Calculated properties

[PBEsol on HSE06 geometries] diamond cubic Si (Fd-3m), interstitial Sc, charge 0, spin 3/2, about Td symmetry, nucleus: Si with 4 Si at 2.32 to 2.35 Å, 4.82 Å from the atom with the most spin, mean of 4 alike (remark: the ground state is unsure; sensitive to the k-mesh; the isotropic part lacks core polarization): isotropic ²⁹Si hyperfine coupling a = -5.98 MHz, axial ²⁹Si hyperfine coupling b (A∥ = a + 2b) = 0.05 MHz